{"formula": "glassy Nb2O5", "case": "one H2 molecule, at the top of the barrier for crossing a ring of 5 Nb and 5 O at one periodic cell's bottleneck, centred 2.12 Å from the nearest atom of the undisturbed structure, closest gas–glass contact H–O 2.22 Å", "xc": "r2SCAN+rVV10", "remark": "a learned potential made the glass", "atoms-in-molecules (AIM) net molecular charge [e]": 0.01, "length of the intramolecular bond (r_intra) [Å]": 0.738, "displacement of the most displaced atom of the amorphous host [Å]": 0.22, "strain energy of the glass network [eV]": 0.11}
{"formula": "La_Hf–V_O pair at the 180° domain wall lying in the (010) plane of the polar o-phase (Pca2₁) of Hf0.5Zr0.5O2", "case": "with the tetragonal pattern reversed and the polar layers in register, which is locally Pbca, cations ordered in planes that alternate along c, charge +1, defect at (0, 0, 0) and (-0.25, -0.25, -0.25) of the non-polar parent's cell, 3-fold O site, one defect per 53 Å² of wall", "xc": "r2SCAN+rVV10", "remark": "not checked against measurements; uncorrected for its images' field, which can attract the wall", "trapping energy of the defect at the domain wall, positive if attractive [eV]": -0.020, "absolute energy difference between the two domains [eV]": 1.326}
{"formula": "Janus 2H WSSe monolayer (no substrate) with substitutional F_Se", "xc": "r2SCAN+rVV10 + spin-orbit coupling", "remark": "such values missed their lab check", "(+1/0) CTL above the VBM [eV]": 0.62, "(+1/0) CTL below the CBM [eV]": 0.96, "position of the +1/0 defect transition level relative to E_vac [eV]": -4.81, "(0/-1) CTL above the VBM [eV]": 1.61, "(0/-1) CTL below the CBM [eV]": -0.03, "position of the 0/-1 defect transition level relative to E_vac [eV]": -3.82}
{"formula": "α-cristobalite SiO2 (101) with silanol number αOH = 4.9 nm⁻² (single silanols)", "case": "C atom (in C4H11NSi; bonded to 2 H and Si) of the adsorbed product of the step O-SiMe2(NMe2)* + H → O-SiMe(NMe2)(CH2)* + H2 (earlier: SiMe2(NMe2)2 binds at O-H and loses NMe2 as HNMe2), adsorbed at an areal density of 0.61/nm²", "xc": "r2SCAN ΔSCF on r2SCAN+rVV10 geometries", "remark": "not checked against measurements; the product may have lower forms; less sure, as electrons probably drifted into a level that the hole pulls down; about the mean of a spin-split line", "C 1s CLS (ref.: C bonded to 3 H and 1 Si in BDMADMS gas) [eV]": 1.08, "relaxation part of the C 1s BE shift with respect to C bonded to 3 H and one Si in gas-phase BDMADMS [eV]": -0.37}
{"formula": "amorphous In-Ga-Zn oxide (In:Ga:Zn = 2:2:1)", "case": "O atom (bonded to 1 In, 1 Ga and 1 Zn; 3.16 Å from the defect) at interstitial H (charge +1; as a hydroxyl; nearest metals Zn at 2.4 Å, Zn at 2.4 Å, In at 2.7 Å, In at 3.4 Å and Ga at 3.5 Å)", "xc": "HSE06 on r2SCAN geometries", "remark": "such values missed their lab check; a learned potential made the glass", "nuclear quadrupole coupling constant C_Q of ¹⁷O [MHz]": 6.17}
{"formula": "a free-standing (011) film of 8 cation layers cut from polar orthorhombic (Pca21) HfO2", "case": "polar axis c, with 1 HCl taken up on each face per 37 Å² cell", "xc": "r2SCAN+rVV10", "remark": "not checked against measurements; it may have no barrier to the lower form; only metastable", "cation interlayer distance d_7,8, counted from the positive polar face [Å]": 1.581}
{"formula": "gaseous WS", "case": "name: tungsten monosulfide", "xc": "ωB97M-V//ωB97X-D3(BJ)", "remark": "a ground state's spin is unsure", "2S+1 (ground state)": 3}
{"formula": "two-atom system of uncharged Sc and Ag in free space", "case": "lowest-lying electronic state obtained", "xc": "scalar-relativistic r2SCAN", "splitting between the two lowest-energy electron configurations found (R = 0.45 Å) [eV]": 0.43, "splitting between the two lowest-energy electron configurations found (R = 0.5 Å) [eV]": 0.33, "splitting between the two lowest-energy electron configurations found (R = 0.6 Å) [eV]": 0.10, "splitting between the two lowest-energy electron configurations found (R = 0.7 Å) [eV]": 0.86, "splitting between the two lowest-energy electron configurations found (R = 1.1 Å) [eV]": 0.61, "splitting between the two lowest-energy electron configurations found (R = 1.2 Å) [eV]": 0.20}
{"formula": "o-ZrO2 (Pca21) with 6.25 cation % Y filled layer by layer into adjacent cation planes stacked along [001] and compensating vacancies at 1.56% of the O positions", "case": "Zr30Y2O63 cell at its equilibrium lattice parameters", "xc": "r2SCAN+rVV10", "orientationally averaged static dielectric constant, clamped cell": 28.1, "⟨ε∞⟩": 4.97, "static dielectric constant for E ∥ a (long axis), clamped cell": 21.7, "constant-strain static dielectric constant, b-axis component": 28.7, "static dielectric tensor component ε33 at fixed strain, with 3 along the polar axis c": 34.1}
{"formula": "AlMe2Cl adsorbed on bare β-Si3N4(0001)", "case": "undissociated, 0.67 molecules/nm²", "xc": "RPBE-D3//r2SCAN+rVV10", "remark": "not checked against measurements; counts from the monomer, though the vapour can be largely dimers; the surface is metastable, as it has a lower form; at best metastable, as a reacted form is lower in r2SCAN+rVV10", "adsorption energy, defined as E(adsorbate/surface) − E(surface) − E(free adsorbate) [eV]": -3.54}
{"formula": "rutile TiO2 with 1 Ti replaced by Er and 1 interstitial hydrogen in a supercell of 8 formula units", "case": "space group P1, fully optimized lattice, most stable atomic arrangement found", "xc": "r2SCAN+rVV10", "remark": "not checked against measurements; 4f levels left out", "calculated E_gap [eV]": 2.6}
{"formula": "TiN(111) capped by 1 ML O in the next-layer N positions, with one in three O bearing H", "case": "reaction butanal → C4H7O* + H* (by C-H scission), cell footprint 0.93 nm²", "xc": "rev-vdW-DF2//r2SCAN+rVV10", "remark": "r2SCAN+rVV10 missed its lab check on barriers; a lower path may exist", "activation energy Ea referenced to the adsorbed state [eV]": 3.30, "energy of the transition state with respect to the separated reactants [eV]": 2.60}
{"formula": "(111) SrTiO3/CaTiO3 perovskite SL", "case": "2/2 cation-layer period, stress-free, P1 symmetry", "xc": "r2SCAN+rVV10", "remark": "not checked against measurements", "effective coordination number (ECoN) of Ca": 8.5, "largest deviation of Ca from its ideal lattice site [Å]": 0.18, "mean bond distance around Ti [Å]": 1.953, "length of the shortest bond to any titanium atom [Å]": 1.920, "effective coordination number (ECoN) of Ti": 6, "largest deviation of Ti from its ideal lattice site [Å]": 0.06}
{"formula": "Y-doped wurtzite GaN with Y on 33.3% of cation sites", "case": "(0001) thin film under -3% biaxial strain, one quasirandom Ga32Y16N48 supercell, monodomain state", "xc": "r2SCAN", "remark": "the same calculation in r2SCAN+rVV10 missed its lab check", "effective piezoelectric coefficient d33,f of a clamped film along the film normal [pm/V]": 3.59}
{"formula": "interstitial Y atom in OSG (SiCOH) with two methyl groups per three Si atoms", "case": "total cell charge +1, mean over cells of the lowest-energy site", "xc": "r2SCAN", "remark": "the glass is a bond-switching model", "Bader charge on the Y atom [e]": 2.24, "net magnetic moment (spin) [Bohr magnetons]": 0}
{"formula": "cubic BAs", "sg": "F-43m", "case": "Hf on B's site, charge +1, Hf relaxed off the site", "xc": "PBEsol", "remark": "from a small supercell, whose images affect the defect strongly", "distance r(Hf–As) to the 3 nearest As atoms adjacent to Hf or to its site before relaxation [Å]": 2.41, "Hf–As stretching force constant for the 3 nearest As atoms among the neighbors of Hf and of its initial site [eV/Å²]": 15.7, "distance r(Hf–B) to the 3 nearest B atoms adjacent to Hf or to its site before relaxation [Å]": 2.61, "Hf–B stretching force constant for the 3 nearest B atoms among the neighbors of Hf and of its initial site [eV/Å²]": 2.0, "Hf–As distance (4th nearest As among the neighbors of Hf and of its original site) [Å]": 2.91, "Hf–As bond-stretching force constant (4th closest As atom among the neighbours of Hf and of its original site) [eV/Å²]": 1.9}
{"formula": "sinoite (disilicon dinitride oxide)", "case": "aluminum–vacancy complex (Al_Si–V_N), charge +1, spin 1/2, about C1 symmetry, nucleus: O with 2 Si at 1.59 to 1.66 Å, 1.59 Å from the atom with the most spin", "xc": "HSE06", "remark": "this charge is never the stable one; not fully relaxed", "¹⁷O A-tensor eigenvalue of smallest magnitude [MHz]": -19.4, "oxygen-17 hyperfine interaction tensor eigenvalue with the middle absolute value [MHz]": -20.0, "¹⁷O principal hyperfine coupling constant (largest in magnitude) [MHz]": -40.8, "core-polarization contribution to the ¹⁷O isotropic hyperfine coupling constant [MHz]": 5.31}
{"formula": "adsorbate-free Ru(0001)", "case": "surface Ru atom (bonded to 9 Ru, and to Si of the adsorbate; level with the adsorbate-free surface's top heavy atom) beside reacted SiCl4 (split into Cl3Si (on Ru) and Cl (on Ru)), adsorbed at an areal density of 0.99/nm²", "xc": "RPBE ΔSCF on r2SCAN+rVV10 geometries", "remark": "its lab check passed, but had no case like this; other products may be lower", "EB(Ru 3d5/2) (EF = 0, calibrated to one experimental line) [eV]": 279.62, "ΔEB(Ru 3d5/2) relative to the substrate line [eV]": -0.37}
{"formula": "non-crystalline InGaZnO4", "case": "O atom (bonded to 1 In, 2 Ga and 1 Zn; 2.85 Å from the defect) at an O vacancy (charge 0; the missing O was bonded to 2 Ga and 1 Zn; nearest metals Ga at 1.4 Å, Ga at 1.5 Å, Zn at 2.8 Å, In at 2.9 Å and In at 3.4 Å)", "xc": "r2SCAN", "remark": "such values missed their lab check; a learned potential made the glass; includes a lasting rearrangement of the glass; the sign means little, as η is near 1", "nuclear quadrupole coupling constant C_Q of ¹⁷O [MHz]": 2.96, "ηQ": 0.94}
{"formula": "amorphous InZnO_x (In/Zn = 2/1)", "case": "O atom (bonded to 4 In at 2.11 to 2.22 Å), melt-quench model no. 2, without defects", "xc": "r2SCAN", "remark": "such values missed their lab check; a learned potential made the glass", "nuclear quadrupole coupling constant C_Q of ¹⁷O [MHz]": -2.38, "ηQ": 0.58}
{"formula": "an isolated pair of neutral Ag and Sn atoms", "case": "lowest electronic state found, the interaction energy over the bare nuclei's repulsion", "xc": "scalar-relativistic r2SCAN", "remark": "not checked against measurements", "screening function χ at an internuclear separation of 1.4 Å": 0.00189, "screening function χ at an internuclear separation of 1.5 Å": 0.00128, "screening function χ at an internuclear separation of 1.6 Å": 0.000859, "screening function χ at an internuclear separation of 1.8 Å": 0.000336, "screening function χ at an internuclear separation of 2 Å": 7.29e-05, "screening function χ at an internuclear separation of 2.2 Å": -5.71e-05}
{"formula": "amorphous In-Ga-Zn-O (In:Ga:Zn = 4:2:3)", "case": "O atom (bonded to 4 In at 2.10 to 2.46 Å), melt-quench model no. 2, without defects", "xc": "LAK on r2SCAN geometries", "remark": "such values missed their lab check; a learned potential made the glass", "nuclear quadrupole coupling constant C_Q of ¹⁷O [MHz]": 3.11}
{"formula": "the gas-phase reaction Ga(dmae)3 → Ga(dmae)2 + dmae", "case": "dmae: 2-dimethylaminoethoxo", "xc": "ωB97M-V//PBE0-D3(BJ)", "remark": "not checked against measurements", "reaction enthalpy for bond cleavage at 298 K [kJ mol⁻¹]": 406.6, "reaction free energy at 298 K and 1 bar [kJ mol⁻¹]": 342, "reaction free energy at 500 K and 1 bar [kJ mol⁻¹]": 296, "reaction free energy at 700 K and 1 bar [kJ mol⁻¹]": 250}
{"formula": "reaction SiCl2(OH2)(g) + e⁻ → SiCl2⁺(g) + H2O(g) + 2e⁻", "xc": "B2GP-PLYP-D3(BJ)//ωB97X-D3(BJ)", "remark": "not checked against measurements", "thermodynamic energy threshold E_thr at 0 K [eV]": 9.92}
{"formula": "gas-phase dissociative electron attachment e⁻ + LaMeCl2 → LaCl2⁻ + CH3", "xc": "B2GP-PLYP-D3(BJ)//ωB97X-D3(BJ)", "remark": "not checked against measurements", "thermodynamic energy threshold E_thr at 0 K [eV]": 1.39}
{"formula": "Ta substituting for one Al atom in the outermost atomic layer of Al-terminated θ-CuAl2(001)", "xc": "rev-vdW-DF2", "remark": "this method missed its lab check on pure metals", "substitutional energy of Ta at the Al site (μ_Ta and μ_Al from the pure solids) [eV]": 1.30, "ΔE_seg (this site minus the equivalent site at 4.7 Å depth) [eV]": 0.82}
{"formula": "Be-doped wurtzite ZnO with Be on 33.3% of cation sites", "case": "σ = 0, Zn32Be16O48 SQS (one configuration), homogeneous P reversal, wurtzite → h-BN-like → inverted wurtzite", "xc": "r2SCAN", "remark": "the same calculation in r2SCAN+rVV10 missed its lab check; real films switch at far lower fields", "ideal coercive field from the steepest point of the switching energy profile, forward [MV/cm]": 27.2, "backward-switching intrinsic Ec, from the steepest gradient of the energy–polarization path [MV/cm]": 28.1}
{"formula": "interstitial O2 in amorphous In-Ga-O (In:Ga = 1:5)", "case": "adjacent to a void, where the charge 0 state is a triplet O2 molecule with no metal bound to either O, Fermi energy at the conduction band edge, relative to gaseous O2", "xc": "HSE06 (relaxed in HSE06)", "remark": "a learned potential made the glass; not checked against measurements, and a related check on crystals missed; without dispersion; one site in one model", "formation energy of the defect in the 0 charge state [eV]": 1.15, "formation energy of the defect in the -1 charge state [eV]": 0.25, "formation energy of the defect in the -2 charge state [eV]": -0.36}
{"formula": "native oxide of molybdenum, modeled as amorphous MoO3 with 4.1 OH per nm²", "case": "reaction RuO4 → RuO4 (which only trades O with the surface, and is left with no bond to it), 1.46 nm² slab cell, gas phase at 10 Pa", "xc": "transition-state theory on r2SCAN+rVV10", "remark": "this method missed its lab check on sticking probabilities; a product has no bond to the surface, and might desorb; an upper limit; from a constrained structure, not a true saddle; one patch of a glass that a learned potential made; with estimated vibrations", "log10 of the back-reaction rate constant in s⁻¹ at 250 °C": 2.1}
{"formula": "hafnium tin carbide MAX phase", "case": "after r2SCAN structural relaxation", "xc": "HSE06", "a-axis ρ₀λ figure of merit in the constant-mean-free-path approximation [×10⁻¹⁶ Ω m²]": 11.7, "ρλ along the c axis at constant λ [×10⁻¹⁶ Ω m²]": 23.0, "resistivity times electron mean free path (same λ for all states, from the directional mean of the conductivity) [×10⁻¹⁶ Ω m²]": 14.0}
{"formula": "SiO2 on the polar faces of 4H-SiC", "case": "added F atom (bonded to 1 C at 1.33 Å; 1.7 Å into the amorphous SiO2 from the interface at the Si face (0001) of 4H-SiC) at a C dangling bond (backed by three Si, a C adatom over a second-layer C) with added F (charge 0; 1.1 Å into the amorphous SiO2 from the interface at the Si face (0001) of 4H-SiC) in a stack", "xc": "r2SCAN ΔSCF on HSE06 geometries", "remark": "atoms' shifts narrowly missed their lab check; one small model of the interface", "F 1s core-electron binding energy (CEBE) from the 4H-SiC VBM, with one-line calibration to experiment [eV]": 684.54}
{"formula": "AlN", "sg": "P63mc", "case": "ordered alloy with P on 1 of 8 N sites, wurtzite structure, neutral Al8N7P cell of symmetry P3m1, in tension along [0001], other stresses relaxed", "xc": "HSE06 on r2SCAN geometries", "remark": "on a coarse k-mesh that may miss the band edges", "Eg at the highest stress reached in r2SCAN (highest filled to lowest empty state, 0 if the impurity supplies carriers) [eV]": 2.37}